Simulation summary

r2SCAN predicts that Pd2Ag5Au2 in P-1 has a states at the Fermi level per eV per atom of its element (Pd 4d) of 0.29, a states at the Fermi level per eV per atom of its element (Ag 4d) of 0.043 and a states at the Fermi level per eV per atom of its element (Au 5d) of 0.077.

r2SCAN+U predicts that Mn2O3F in C2 has a states at the Fermi level per eV per atom of its element (Mn 3d) of 0.29, a states at the Fermi level per eV per atom of its element (O 2p) of 0.10 and a states at the Fermi level per eV per atom of its element (F 2p) of 0.052.